{"compound": "NaPt4S8", "space_group": "R-3m", "method": "r²SCAN+rVV10", "computed electronic band gap [eV]": 0.00}
{"compound": "MnCoGa", "space_group": "I4mm", "system": "(001) surface, slab: large", "method": "RPBE", "ΔE_ads(CH3) at the RPBE level [eV]": 0.52}
{"compound": "Mg3Ag2", "space_group": "R-3m", "system": "neutral magnesium vacancy", "method": "DFT-r2SCAN", "vacancy-induced change in total magnetic moment [μ_B]": 0.00}
{"compound": "Sc5Ga2Sb", "space_group": "I4/mcm", "method": "DFT-r2SCAN", "volume [Å3/atom]": 21.5}
{"compound": "Ba2InBi3", "space_group": "Pnma", "system": "(100)-oriented surface", "method": "DFT-r2SCAN", "work function φ [eV]": 3.32}
{"compound": "Pb3TiO6", "space_group": "Cmc21", "method": "r²SCAN+rVV10", "net spin moment [Bohr magnetons per atom]": 0.00}
{"compound": "magnesium hafnate", "space_group": "R3c", "method": "G₀W₀@r²SCAN, before the exciton", "computed fundamental gap from G0W0 without electron–hole interaction [eV]": 7.67}
{"compound": "BaAuAs", "space_group": "P63/mmc", "system": "(0001)-oriented surface", "method": "DFT-r2SCAN", "CO2 adsorption energy ΔE_ads in the molecular state from r2SCAN [eV]": -1.03}
{"compound": "PbMg7Ni16O32", "space_group": "C2", "method": "r²SCAN+U", "theoretical density [g/cm³]": 5.32, "energy relative to competing phases [meV atom⁻¹]": 55}
{"compound": "Sm2As4O9", "space_group": "P-1", "system": "lead incorporated on the arsenic sublattice", "method": "the study of a defect in HSE06 (with r²SCAN's lattice and size correction)", "remark": "4f levels left out", "HSE06 defect acceptor level above the VBM [eV]": 0.65, "HSE06 trap depth of the deepest defect level, relative to the nearest band edge [eV]": 0.65}
{"compound": "Li5As4", "space_group": "C2/m", "method": "DFT-r2SCAN", "shear modulus [GPa]": 21, "E-modulus [GPa]": 53}
{"compound": "CeTiGe", "space_group": "P4/nmm", "method": "DFT-r2SCAN", "volume [Å3/atom]": 22.7}
{"compound": "CsCu2NbTe4", "space_group": "Pna21", "method": "r²SCAN+rVV10", "shear modulus [GPa]": 12, "E-modulus [GPa]": 31}
{"compound": "MgTe", "space_group": "F-43m", "system": "Cu on Mg's site", "method": "the study of a defect (r²SCAN+rVV10, against HSE06's band edges)", "formation energy of the defect with the Fermi level at mid-gap, under growth conditions that favour it [eV]": 0.40}
{"compound": "Cu2CdO4", "space_group": "I41/a", "method": "DFT-r2SCAN", "volume [Å3/atom]": 10.7}
{"compound": "Ag16Ga7Al8AsS32", "space_group": "I-4", "method": "r²SCANh", "computed electronic band gap [eV]": 2.10}